Simulation summary

Au2Cu2In3Sn in Pmm2 / DFT (PBE) / density of states N(E) averaged over approximately E_F ± 0.4 eV: 0.338 states/eV per atom
NbCr2RuCN in No. 6, 2/2 superlattice / DFT (PBE) (remark: doubtful: a missing or small moment may come from starting with too little spin, or none) / density of states N(E) averaged over approximately E_F ± 0.4 eV: 0.689 states/eV per atom
Y2Au2SnGe in P3m1, 2 + 2 superlattice / DFT (PBE) (remark: doubtful) / density of states N(E) averaged over approximately E_F ± 0.4 eV: 0.192 states/eV per atom
ZrSi2CGe2 in Imm2 / DFT (PBE) (remark: doubtful) / density of states N(E) averaged over approximately E_F ± 0.4 eV: 0.394 states/eV per atom
InGaNAs in No. 7, 2/2 superlattice / DFT-LDA / density of states N(E) averaged over approximately E_F ± 0.4 eV: 0.161 states/eV per atom
HfTiSe2TeS in No. 156, 2/2 superlattice / DFT-LDA (remark: doubtful) / density of states N(E) averaged over approximately E_F ± 0.4 eV: 0.310 states/eV per atom
Ag in Fm-3m / r2SCAN meta-GGA (remark: doubtful) / density of states N(E) averaged over approximately E_F ± 0.4 eV: 0.261 states/eV per atom
HfZr2MoC4 in Cm / SCAN / density of states N(E) averaged over approximately E_F ± 0.4 eV: 0.282 states/eV per atom
WMo2 in No. 69 / LAK / density of states N(E) averaged over approximately E_F ± 0.4 eV: 0.499 states/eV per atom
FeCoB2 in Pmma, 1 + 1 superlattice / rev-vdW-DF2 / density of states N(E) averaged over approximately E_F ± 0.4 eV: 0.683 states/eV per atom / spin polarization near E_F: -24.11 % / maximum local spin moment: 0.874 μ_B
MnCdPI in No. 156 / DFT-LDA / density of states N(E) averaged over approximately E_F ± 0.4 eV: 0.552 states/eV per atom / spin polarization near E_F: -11.55 % / maximum local spin moment: 3.458 μ_B
HfZr3C2N2 in No. 65, 1/1 superlattice / rSCAN / density of states N(E) averaged over approximately E_F ± 0.4 eV: 0.239 states/eV per atom